First-principles data

Task: estimate the r²SCAN result for VRh4CuGa2 (P4/mmm).
Answer: volume scaling exponent of the magnetic moment 1.60 and bulk modulus under hydrostatic loading 219 GPa

Task: estimate the r²SCAN result for NiIrGa (P3m1).
Answer: volume scaling exponent of the magnetic moment 1.54 and bulk modulus under hydrostatic loading 232 GPa

Task: estimate the r²SCAN result for LaV2Fe9 (R-3m).
Answer: volume scaling exponent of the magnetic moment 0.78 and bulk modulus under hydrostatic loading 124 GPa

Q: What does r²SCAN give for MnPd6Au (P4/mmm)?
A: The volume scaling exponent of the magnetic moment is 0.36 and the bulk modulus under hydrostatic loading is 168 GPa.

Task: estimate the r²SCAN result for Mn2FeGe5 (P-4n2).
Answer: volume scaling exponent of the magnetic moment 2.28 and bulk modulus under hydrostatic loading 82.9 GPa

Q: What does r²SCAN give for NbMnRuGa (F-43m)?
A: The volume scaling exponent of the magnetic moment is 0.86 and the bulk modulus under hydrostatic loading is 176 GPa.

Task: estimate the r²SCAN result for Pr5GeSi2 (I4/mcm) (remark: 4f moments left out).
Answer: volume scaling exponent of the magnetic moment 0.99 and bulk modulus under hydrostatic loading 55.3 GPa

Q: What does r²SCAN give for ScCrB4 (Pbam)?
A: The volume scaling exponent of the magnetic moment is 2.48 and the bulk modulus under hydrostatic loading is 215 GPa.

Task: estimate the r2SCAN+rVV10 result for In2CrZr2Se6 (C2/m).
Answer: volume scaling exponent of the magnetic moment 0.14 and bulk modulus under hydrostatic loading 35.2 GPa

Task: estimate the r²SCAN result for HfCoNiSn (F-43m).
Answer: volume scaling exponent of the magnetic moment 1.14 and bulk modulus under hydrostatic loading 159 GPa

Task: estimate the r²SCAN result for HfTi2V (P4/mmm).
Answer: volume scaling exponent of the magnetic moment 1.05 and bulk modulus under hydrostatic loading 112 GPa

Q: What does r²SCAN give for Y2Co12P7 (P-6)?
A: The volume scaling exponent of the magnetic moment is 0.95 and the bulk modulus under hydrostatic loading is 201 GPa.

Task: estimate the r²SCAN result for MgCoRuSn (F-43m).
Answer: volume scaling exponent of the magnetic moment 2.24 and bulk modulus under hydrostatic loading 135 GPa

Task: estimate the r²SCAN result for Zr2Co3CuAl2 (P3m1).
Answer: volume scaling exponent of the magnetic moment 2.05 and bulk modulus under hydrostatic loading 134 GPa

Q: What does r²SCAN give for Eu5Rh2 (C2/c)?
A: The volume scaling exponent of the magnetic moment is 0.00 and the bulk modulus under hydrostatic loading is 34.8 GPa.

Q: What does r²SCAN give for Ta3VS6 (P6322)?
A: The volume scaling exponent of the magnetic moment is 1.10 and the bulk modulus under hydrostatic loading is 99.9 GPa.